Simulation summary

Re2C (No. 194) by r²SCAN → net spin moment 0.00 μB/atom
Zn2GaSbO6 (No. 146) by HSE06 → net spin moment 0.00 μB/atom
Mn17Fe12 (No. 217) by r²SCAN → net spin moment 0.21 μB/atom
Ca3Hg3Sb4 (No. 8) by r²SCAN → net spin moment 0.00 μB/atom